According to HSE06, Ga_{Cu} in monoclinic Rb2CuCl2Br2 (P21/c, monoclinic) (1 out of 4) (remark: doubtful) has a net μ_spin per cell of 2 μ_B and a largest atomic spin magnetic moment of 0.441 μ_B.
According to SOGGA11, a neutral Sb vacancy in CrMn2SbO6 (P21/c) (40-atom cell) (remark: not the ground state) has a net μ_spin per cell of 47 μ_B and a largest atomic spin magnetic moment of 4.443 μ_B.
According to r2SCAN+D3(BJ), Bi_{Ge} in orthorhombic CuGeO3 (Pmma, orthorhombic) (12.5% Bi doping) (remark: not the ground state) has a net μ_spin per cell of 7 μ_B and a largest atomic spin magnetic moment of 0.708 μ_B.
At the HISS level, V_{In}^{0} (site 1 of 6) in monoclinic In6NPAs4 (Pm, monoclinic) (24 atoms per supercell) (remark: doubtful) shows a net μ_spin per cell of 1 μ_B.
According to SCAN+rVV10, V_{Mg}^{0} (site 1 of 2) in monoclinic Mg2Cd3ZnSe6 (Cm, monoclinic) (36 atoms per supercell) (remark: doubtful: the moment doesn't fit the electron count, so bands are partly filled on this k-mesh) has a net μ_spin per cell of 1.739 μ_B and a largest atomic spin magnetic moment of 0.250 μ_B.
According to PBEsol, O_{F} (5-fold site) in orthorhombic FrRbMnF5 (Pmmm, orthorhombic) (1 out of 20) (remark: doubtful: the cell isn't fully relaxed) has a net μ_spin per cell of 1 μ_B and a largest atomic spin magnetic moment of 3.285 μ_B.
At the r²SCAN level, V_{Ti}^{0} in rhombohedral Cr2TiHf2N5 (R-3m, rhombohedral) (40 atoms per supercell) (remark: doubtful) shows a net μ_spin per cell of 21.32 μ_B.
At the TASK level, V_{Mn}^{0} in trigonal Rb2NaMnH6 (P-3m1, trigonal) (60 atoms per supercell) shows a net μ_spin per cell of 13 μ_B.